{"formula": "K2GaH5", "sg": "P4/mmm", "xc": "PBEsol+D3(BJ)", "mean electron effective mass [electron masses]": 0.39}
{"formula": "GaAlO3", "sg": "Cm", "xc": "HSE06+BSE", "binding energy of the lowest direct exciton [eV]": 0.798, "refractive index at 589 nm with excitons": 1.711}
{"formula": "scheelite scandium vanadate", "xc": "DFT-r2SCAN", "shear modulus (Hill average) [GPa]": 52.18, "Young's modulus (Hill average) [GPa]": 142.3, "elastic constant C11 [GPa]": 309.6, "elastic constant C12 [GPa]": 147.3, "elastic constant C13 [GPa]": 110.7}
{"formula": "orthorhombic SnP3 (tin triphosphide)", "sg": "Pmm2, no. 25", "case": "lattice parameters set to SnAs3 values", "xc": "HSEsol", "calculated band gap [eV]": 0.00}
{"formula": "trigonal Ca2Ga2S5", "sg": "P-3m1, no. 164", "xc": "rVV10", "hole mass (harmonic mean over directions) [m_e]": 0.645, "shear modulus (Hill average) [GPa]": 21.31, "Young's modulus (Hill average) [GPa]": 54.77, "elastic constant C11 [GPa]": 86.25, "elastic constant C12 [GPa]": 34.49}
{"formula": "trigonal Sn2WMoS8", "sg": "P3m1, no. 156", "xc": "r²SCAN+rVV10", "formation energy [eV per atom]": -0.55}
{"formula": "tetragonal RhCu2Ga", "sg": "P4/mmm, no. 123", "case": "+3% [110] uniaxial strain", "xc": "r²SCAN+SOC", "volume [Å³ per atom]": 12.8}
{"formula": "tetragonal ZrTiAu", "sg": "I4mm, no. 107", "xc": "DFT-PBEsol", "elastic constant C33 [GPa]": 180.8, "elastic constant C44 [GPa]": 72.83, "Drude plasma energy (mean over directions) [eV]": 3.403, "Drude plasma energy (in the basal plane) [eV]": 3.409, "Drude plasma energy (along c) [eV]": 3.390, "resistivity times mean free path, ρλ (mean over directions) [10⁻¹⁶ Ω m²]": 19.59}
{"formula": "rhombohedral AuScS2", "sg": "R-3m, no. 166", "case": "lattice parameters set to AuAlS2 values", "xc": "DFT-HSE06", "calculated band gap [eV]": 1.47}
{"formula": "rhombohedral ZrTi3S8", "sg": "R-3m, no. 166", "xc": "DFT-r2SCAN", "density [g/cm³]": 3.280, "mean distance to the nearest neighbour [Å]": 2.446, "lattice constant a [Å]": 6.965, "lattice constant c [Å]": 17.76, "mean distance from Ti to its 6 nearest neighbours [Å]": 2.437, "mean distance from Zr to its 6 nearest neighbours [Å]": 2.549}
{"formula": "tetragonal WAl", "sg": "P4/mmm, no. 123", "case": "lattice parameters set to TiAl values", "xc": "AM05", "remark": "without LO-TO splitting", "highest zone-center phonon frequency [cm⁻¹]": 334}
{"formula": "tetragonal CoCu5", "sg": "P4/mmm, no. 123", "case": "[001] axis strained by +2.25%, remaining dimensions unchanged", "xc": "DFT-PBEsol", "net magnetic moment [μB per atom]": 0.27}